Calculated properties

We ran harmonic transition-state theory on rev-vdW-DF2 on the reaction Ru(C6H6)* + O* → Ru* + cyclo[CH(O)CHCHCHCHCH]* on Ru(10-15) (remark: this method missed its lab check on barriers; the saddle is only one stage's, and another may be higher; DFT didn't follow the whole path) and found that its log10 of the site-normalized forward rate constant in s⁻¹ at unit coverages, 200 °C is -11.9, its log10 of the site-normalized forward rate constant in s⁻¹ at unit coverages, 300 °C is -7.7, its log10 of the site-normalized forward rate constant in s⁻¹ at unit coverages, 400 °C is -4.8 and its log10 k_b (s⁻¹ per site, unit coverages) at 300 °C is 6.8.
We ran harmonic transition-state theory on RPBE//rev-vdW-DF2 on the reaction Ti(CH3CH(CH3)O)* + H* → Ti* + CH3CH(CH3)OH* on Si-terminated C49-TiSi2(021) (axes a < c < b) (remark: only an estimate, as no saddle converged) and found that its log10 of the site-normalized forward rate constant in s⁻¹ at unit coverages, 200 °C is -11.7, its log10 of the site-normalized forward rate constant in s⁻¹ at unit coverages, 300 °C is -7.4, its log10 of the site-normalized forward rate constant in s⁻¹ at unit coverages, 400 °C is -4.4 and its log10 k_b (s⁻¹ per site, unit coverages) at 300 °C is 10.0.
When the Langmuir–Hinshelwood step H2* + Cl* → HCl* + H* on Si-terminated Mo3Si(110) is calculated with harmonic transition-state theory on optB88-vdW//rev-vdW-DF2 (remark: the same calculation in rev-vdW-DF2 missed its lab check on barriers), the log10 of the site-normalized forward rate constant in s⁻¹ at unit coverages, 200 °C is 2.3, the log10 of the site-normalized forward rate constant in s⁻¹ at unit coverages, 300 °C is 4.3, the log10 of the site-normalized forward rate constant in s⁻¹ at unit coverages, 400 °C is 5.8 and the log10 k_b (s⁻¹ per site, unit coverages) at 300 °C is 13.1.
When BHCl2* dissociation to BCl2* + H* at the (110) surface of tungsten is calculated with harmonic transition-state theory on rev-vdW-DF2 (remark: this method missed its lab check on barriers), the log₁₀ of the forward rate constant k_f (s⁻¹) at 200 °C is 9.3, the log₁₀ of the forward rate constant k_f (s⁻¹) at 300 °C is 10.1, the log₁₀ of the forward rate constant k_f (s⁻¹) at 400 °C is 10.7, the log10 k_b (s⁻¹ per site, unit coverages) at 300 °C is 9.9 and the log10 of the reactive uptake coefficient per gas-surface collision at T = 300 °C is 0.0.
We ran harmonic transition-state theory on RPBE//rev-vdW-DF2 on SiHCl2(a) → SiCl2(a) + H(a) on the Si-terminated (10-12) face of TaSi2 and found that its log₁₀ of the forward rate constant k_f (s⁻¹) at 200 °C is 11.3, its log₁₀ of the forward rate constant k_f (s⁻¹) at 300 °C is 11.7, its log₁₀ of the forward rate constant k_f (s⁻¹) at 400 °C is 11.9 and its log10 k_b (s⁻¹ per site, unit coverages) at 300 °C is 9.9.
When the reaction Mo(OH)* → Mo* + OH* on Mo/N-terminated β-Mo2N(001) is calculated with harmonic transition-state theory on r2SCAN+rVV10//rev-vdW-DF2 (remark: the same calculation in rev-vdW-DF2 missed its lab check on barriers), the log₁₀ of the forward rate constant k_f (s⁻¹) at 200 °C is 1.9, the log₁₀ of the forward rate constant k_f (s⁻¹) at 300 °C is 3.6, the log₁₀ of the forward rate constant k_f (s⁻¹) at 400 °C is 4.8 and the log10 k_b (s⁻¹ per site, unit coverages) at 300 °C is 11.9.
When the reaction Mo(C6H6)* → Mo* + C6H6* on Mo(110) precovered with 4.5 CN per nm² (1.12 nm² cell) is calculated with harmonic transition-state theory on RPBE//rev-vdW-DF2 (remark: the layer rearranges into a higher form than its reference, and a lower one may exist; only an estimate, as no saddle converged), the log₁₀ of the forward rate constant k_f (s⁻¹) at 200 °C is -16.7, the log₁₀ of the forward rate constant k_f (s⁻¹) at 300 °C is -11.5, the log₁₀ of the forward rate constant k_f (s⁻¹) at 400 °C is -7.9 and the log10 k_b (s⁻¹ per site, unit coverages) at 300 °C is -1.0.
When the reaction Si2H6* → 2 SiH3* on Mo/Si-terminated tetragonal MoSi2(110) is calculated with harmonic transition-state theory on optB88-vdW//rev-vdW-DF2 (remark: the same calculation in rev-vdW-DF2 missed its lab check on barriers; an adsorbate has partly split; it probably has a faster way to split), the log₁₀ of the forward rate constant k_f (s⁻¹) at 200 °C is 8.7, the log₁₀ of the forward rate constant k_f (s⁻¹) at 300 °C is 9.4 and the log₁₀ of the forward rate constant k_f (s⁻¹) at 400 °C is 9.9.
When SiH(CH3)2* → SiHCH3* + CH3* on Ir(111) is calculated with harmonic transition-state theory on RPBE//rev-vdW-DF2 (remark: the path may rise further; only an estimate, as no saddle converged; a reactant or product has no intact minimum; further bonds break past the saddle), the log₁₀ of the forward rate constant k_f (s⁻¹) at 200 °C is 10.2, the log₁₀ of the forward rate constant k_f (s⁻¹) at 300 °C is 10.5 and the log₁₀ of the forward rate constant k_f (s⁻¹) at 400 °C is 10.7.
We ran harmonic transition-state theory on rev-vdW-DF2 on the surface step Co(CH2CHCH2)* + O* → Co(CH2CHCH)* + OH* on the (0001) face of cobalt (remark: this method missed its lab check on barriers) and found that its log10 of the site-normalized forward rate constant in s⁻¹ at unit coverages, 200 °C is 2.0, its log10 of the site-normalized forward rate constant in s⁻¹ at unit coverages, 300 °C is 3.9, its log10 of the site-normalized forward rate constant in s⁻¹ at unit coverages, 400 °C is 5.3 and its log10 k_b (s⁻¹ per site, unit coverages) at 300 °C is 5.2.
We ran harmonic transition-state theory on RPBE//rev-vdW-DF2 on C2H4* dissociation to CH2CH* + H* at the (211) surface of rhodium and found that its log₁₀ of the forward rate constant k_f (s⁻¹) at 200 °C is 8.8, its log₁₀ of the forward rate constant k_f (s⁻¹) at 300 °C is 9.5, its log₁₀ of the forward rate constant k_f (s⁻¹) at 400 °C is 10.0, its log10 k_b (s⁻¹ per site, unit coverages) at 300 °C is 9.0 and its log10 of the reactive uptake coefficient per gas-surface collision at T = 300 °C is 0.0.
When the reaction TiCp(NH)Cl3* → TiCp(NH)Cl2* + Cl* on N/Ti-terminated TiN(100) is calculated with harmonic transition-state theory on rev-vdW-DF2 (remark: this method missed its lab check on barriers), the log₁₀ of the forward rate constant k_f (s⁻¹) at 200 °C is 7.9, the log₁₀ of the forward rate constant k_f (s⁻¹) at 300 °C is 8.8, the log₁₀ of the forward rate constant k_f (s⁻¹) at 400 °C is 9.5 and the log10 k_b (s⁻¹ per site, unit coverages) at 300 °C is 8.8.
We ran harmonic transition-state theory on optB88-vdW//rev-vdW-DF2 on the reaction cyclo[CCHCHCHCH]* → CHCHCHCHC* on Al/Ni-terminated NiAl(110) (remark: the same calculation in rev-vdW-DF2 missed its lab check on barriers) and found that its log₁₀ of the forward rate constant k_f (s⁻¹) at 200 °C is 0.7, its log₁₀ of the forward rate constant k_f (s⁻¹) at 300 °C is 2.8, its log₁₀ of the forward rate constant k_f (s⁻¹) at 400 °C is 4.3 and its log10 k_b(300 °C) in s⁻¹, backward reaction is 4.6.
We ran harmonic transition-state theory on optB88-vdW//rev-vdW-DF2 on the elementary reaction N2H4* + F* → NH2NH* + HF* on ε-TaN(10-11) with N termination (remark: the same calculation in rev-vdW-DF2 missed its lab check on barriers; a reactant or product has no intact minimum) and found that its log10 of the site-normalized forward rate constant in s⁻¹ at unit coverages, 200 °C is -4.5, its log10 of the site-normalized forward rate constant in s⁻¹ at unit coverages, 300 °C is -1.1 and its log10 of the site-normalized forward rate constant in s⁻¹ at unit coverages, 400 °C is 1.2.
We ran harmonic transition-state theory on RPBE//rev-vdW-DF2 on the splitting of surface-bound SiCl2N(C(CH3)(NCH(CH3)2))(CH(CH3)2) into surface-bound SiCl2 and N,N'-diisopropylacetamidinate fragments on the Si-terminated (111) face of NiSi2 (iPr-amd: N,N'-diisopropylacetamidinate) and found that its log₁₀ of the forward rate constant k_f (s⁻¹) at 200 °C is 3.1, its log₁₀ of the forward rate constant k_f (s⁻¹) at 300 °C is 4.8, its log₁₀ of the forward rate constant k_f (s⁻¹) at 400 °C is 6.0 and its log10 k_b (s⁻¹ per site, unit coverages) at 300 °C is 1.3.
We ran harmonic transition-state theory on RPBE//rev-vdW-DF2 on the elementary step Al(N(CH3)2)3* + RuCl4* → Al(N(CH3)2)3Cl* + RuCl3* over RuAl(100) with Al termination (remark: the barrier may be too low, as DFT didn't follow the whole path; a lower minimum lies just before the saddle; only an estimate, as no saddle converged) and found that its log10 of the site-normalized forward rate constant in s⁻¹ at unit coverages, 200 °C is 8.8, its log10 of the site-normalized forward rate constant in s⁻¹ at unit coverages, 300 °C is 9.6 and its log10 of the site-normalized forward rate constant in s⁻¹ at unit coverages, 400 °C is 10.2.